Computed values

Q: What does DFT (r2SCAN) give for a neutral missing sodium atom (v$_\text{Na}$) in NaC$_{2}$O$_{2}$ [P2$_{1}$/c, no. 14] (40-atom host supercell)?
A: The mean outward shift of the defect site's first shell of neighbours is 0.138 Å and the largest shift of a host atom is 0.274 Å.

Q: What does PBEsol+D3(BJ) give for a sheet of InGaSSe [P3m1] (4 layers)?
A: The mean electron effective mass is 0.17 electron masses.

Q: What does r2SCAN+rVV10 give for an antimony substitutional on lead (Sb$_\text{Pb}$) (site 2 of 2) in PbO [P6$_{3}$mc, no. 186] (on 1 of 16 sublattice sites)?
A: The substitution energy is 0.82 eV.

Task: estimate the mBEEF result for Sc$_{2}$S [P6$_{3}$/mmc, no. 194].
Answer: density of states within about 0.2 eV of the Fermi level 1.554 states/eV per atom

Task: estimate the hybrid DFT (HSE06) result for the (11-20) surface of SrNiCuSi [R3m] (6.1 Å film) (remark: doubtful: it includes the strain energy of another functional's geometry).
Answer: surface energy 1.17 J/m²

Q: What does DFT (r2SCAN) give for a (100) film of Nb3W4Mo4 (about 14 Å thick (on the ordered crystal's own axes))?
A: The density of states within about 0.2 eV of the Fermi level is 0.544 states/eV per atom.

Task: estimate the AM05 result for Cu.
Answer: density of states within about 0.4 eV of the Fermi level 0.302 states/eV per atom

Q: What does AK13 give for a carbon substitutional on nitrogen (C$_\text{N}$) (site 2 of 4) in Ga$_{6}$AlN$_{7}$ [I$\bar{4}$m2, no. 119] (x_C = 7.14%) (remark: doubtful)?
A: The net spin moment of the cell is 1.003 μB.

Q: What does DFT (PBEsol) give for a neutral missing scandium atom (v$_\text{Sc}$) (3-fold site) in Sc$_{3}$GeN$_{2}$ [P6$_{3}$/mmc, no. 194] (36-atom supercell, elemental reference states)?
A: The formation energy is 4.41 eV.

Task: estimate the hybrid DFT (HSE06) result for the (001) surface of orthorhombic TlO4Cl [Pnma] (11.2 Å film).
Answer: ionization potential 8.44 eV

Task: estimate the DFT (r2SCAN) result for the (100) surface of TaVO5 [P4/n] (6.8 Å film).
Answer: ionization potential 7.84 eV

Q: What does hybrid DFT (HSE06) give for a neutral O interstitial in NaSrGaF6 [P312] (27-atom cell)?
A: The largest shift of a host atom is 1.115 Å.

Task: estimate the DFT (LDA) result for a (100) slab of LaAg$_{2}$Si$_{2}$ [I4/mmm, no. 139] (film thickness 6.4 Å).
Answer: surface energy 1.57 J/m²

Q: What does HISS give for a neutral missing sodium atom (v$_\text{Na}$) in NaMg$_{2}$AlS$_{4}$ [I$\bar{4}$2m, no. 121] (64-atom host supercell)?
A: The calculated widest gap near the Fermi level is 4.337 eV, the net spin moment of the cell is 1 μB and the largest spin moment on one atom is 0.155 μB.

Q: What does hybrid DFT (HSE06) give for a (110) slab of cubic Cs$_{2}$NaAlF$_{6}$ (film thickness 12.1 Å)?
A: The ionization potential is 8.42 eV.

Task: estimate the HSE12 result for a slab cut parallel to the (100) plane of Ag$_{5}$Al$_{3}$ (~9 Å thick ({103} of the parent tetragonal lattice)).
Answer: density of states within about 0.2 eV of the Fermi level 0.262 states/eV per atom